Calculated properties

crystal  symmetry  system  theory  remark  result  expt.
ScVC2  P-6m2, No. 187  -  r2SCAN meta-GGA  -  D_calc 4.67 g cm⁻³; energy relative to competing phases 18 meV per atom; E_coh 6.61 eV per atom; DOS at the Fermi level 0.37 per eV per atom  -
CaSc2O4  Pnma, No. 62  -  r2SCAN meta-GGA  -  effective hole mass mh* along the direction of largest mass 4.70 m0; energy separation between the highest and second-highest valence bands at the VBM k-point 0.10 eV; smallest vertical gap to the next band up among states near the conduction band edge 0.20 eV; smallest energy separation to the next band among states near the valence band maximum 0.00 eV; magnitude of the exchange splitting of the conduction band edge 0.00 eV; energy separation between the VBM and the opposite-spin valence band edge 0.00 eV  -
Sr2Y5As5  I4/mmm, No. 139  -  r²SCAN+rVV10  -  D_calc 4.68 g cm⁻³; energy relative to competing phases 25 meV per atom; E_coh 4.91 eV per atom; DOS at the Fermi level 0.22 per eV per atom  -
Pb3Zr2N2S2  P3m1, No. 156  -  r²SCAN+rVV10  -  magnetization M 0.00 μ_B/atom  -
ordered Sr0.5Ca0.5Al2  F-43m, No. 216  -  r2SCAN meta-GGA  -  D_calc 2.92 g cm⁻³; energy relative to competing phases 18 meV per atom; E_coh 3.35 eV per atom; DOS at the Fermi level 0.44 per eV per atom  -
Cs2BiReO6  C2/c, No. 15  -  r2SCAN meta-GGA  -  low-frequency dielectric constant 7.3  -
LaSI  Pbca, No. 61  -  r2SCAN meta-GGA  -  ε_elec from r2SCAN 5.64  -
K2CdSiTe4  I-42m, No. 121  -  HSE06 hybrid DFT  -  calculated band gap 1.74 eV  -
Li2NpS3  Cmmm, No. 65  -  DFT-LDA  -  attenuation length at a wavelength of 30.4 nm from time-dependent DFT 43.2 nm; attenuation length at a wavelength of 58.4 nm from time-dependent DFT 23.8 nm; TDDFT reflectance at 30.4 nm 0.33 %; TDDFT reflectance at 58.4 nm 3.2 %; attenuation length at λ = 30.4 nm normalized to its value at λ = 58.4 nm 1.8  -
half-Heusler ScRhTe  -  -  r²SCAN+rVV10  -  effective mass of electrons 0.45 m0  -
Ca2TiO4  P21/c  -  r2SCAN meta-GGA  -  low-frequency dielectric constant 57.9  -
hexagonal InGaO3  P63/mmc, No. 194  -  Boltzmann equation in PBEsol  -  orientation-averaged κ_lat at T = 300 K from PBEsol 21.39 W/m·K  -
Ac4BiSb3O4  Pmm2, No. 25  -  r²SCAN+rVV10, for the best-conducting or the mean polarisation  -  lowest plasmon energy (best-conducting or mean polarization) 3.66 eV  -
ZrVO3(PO4)  P213, No. 198  -  a learned potential, harmonic, on a structure that the potential relaxed and DFT didn't  -  minimum optical mode frequency at Γ from a machine-learning force field (MLFF, imaginary modes negative) 45 cm^-1; highest Γ-point phonon frequency without LO-TO splitting (machine-learning potential) 1208 cm^-1; lowest cell-doubling zone-boundary phonon frequency (MLIP, imaginary modes shown as negative) -36 cm^-1; MLIP minimum phonon frequency ω_min (negative if imaginary, otherwise 0) -36 cm^-1; highest phonon wavenumber calculated with a machine-learning force field 1231 cm^-1  -
Zn2P2Se6  P-31m, No. 162  -  r²SCAN+rVV10  -  atomic volume 22.9 A^3/atom  -
Hf3Rh5  Pbam, No. 55  -  r²SCAN, from the optical spectrum  -  ħω_p (Drude) 3.04 eV  -
RbZn2Bi2  I4/mmm, No. 139  -  r²SCAN+rVV10  -  photon-energy span of the optically clear window above the lowest-lying plasmon mode 0.00 eV; hyperbolic bandwidth 1.19 eV; chroma in the L*a*b* color space 16; color coordinate L* 60; a* (+ red, − green) -3; CIELAB b* -16  -
Hg2GeSe2S2  P21, No. 4  -  r2SCAN meta-GGA  -  enthalpy of formation -0.29 eV per atom  -
BaTi3Se6  P-31m  -  DFT (PBEsol)  -  D_calc 4.84 g cm⁻³; DOS at the Fermi level 0.59 per eV per atom  -
Be2ThB2O7  Pnma  -  r2SCAN meta-GGA  -  enthalpy of formation -3.09 eV per atom  -
Rh3CuH2  R-3m, No. 166  -  r2SCAN meta-GGA  -  atomic volume 9.7 A^3/atom  -
LiOH·H2O  C2/m  -  HSE06 hybrid DFT  -  calculated band gap 6.77 eV  -
MgIn2Te3  I4/mmm, No. 139  wavelength: 700, thickness: 10  r²SCAN+rVV10, from the optical spectrum  -  ħω_p (Drude) 5.13 eV  -
BaRh2Ge4S6  Pbca, No. 61  -  r2SCAN meta-GGA  -  magnetization M 0.00 μ_B/atom  -
CsKWO4  Cmcm, No. 63  -  r2SCAN meta-GGA  -  atomic volume 23.3 A^3/atom  -
ZrPdSi  Pnma  -  r2SCAN meta-GGA  -  current spin polarisation (positive for majority spin) 0.0 %; lowest plasma frequency ωp along any direction 0.94 eV; intraband plasma frequency maximised over crystal directions 1.23 eV; ρ × λ 153.6 10⁻¹⁶ Ω m²; ρλ along the best axis 116.8 10⁻¹⁶ Ω m²; resistivity–mean free path product along the least favorable axis 192.6 10⁻¹⁶ Ω m²  -
Ru4CuGa3  Im-3m, No. 229  -  DFT (PBE)  -  atomic volume 13.6 A^3/atom  -
CaAl2O4  P21, No. 4  -  r2SCAN meta-GGA  without LO-TO splitting  maximum zone-center phonon frequency (no LO-TO splitting) 895 cm^-1  -
monoclinic B2S3  P21/c  -  r2SCAN meta-GGA  -  D_calc 1.84 g cm⁻³; energy relative to competing phases -26 meV per atom; E_coh 4.74 eV per atom  density = 1.93 g/cm³ (monoclinic); B2S3 (phase not stated): cohesive energy = 4.4 eV per atom (heats of formation)
ordered ZrNI0.5Cl0.5  R-3m, No. 166  -  r²SCAN+rVV10  -  D_calc 5.39 g cm⁻³; energy relative to competing phases 14 meV per atom; E_coh 5.97 eV per atom  -
cubic double perovskite Pb2ScTaO6  -  -  HSE06 hybrid DFT  -  calculated band gap 3.65 eV  -
Li2CaTeI2  R3m  -  HSE06 hybrid DFT  -  calculated smallest direct band-gap energy Eg,dir 4.55 eV  -